Crystal  Space group  expt.  Functional  Result
monoclinic Ca2BiI  C2/c  -  DFT-HSE06  calculated E_gap 1.56 eV
magnesiotaaffeite-2N'2S (Mg3BeAl8O16)  -  density = 3.61 g/cm³ (taaffeite, mean specific gravity of gem material)  DFT-r2SCAN  mass per unit volume 3.59 g cm⁻³; signed distance to the hull of all other phases (positive above) -4 meV atom⁻¹; atomization energy per atom 6.22 eV per atom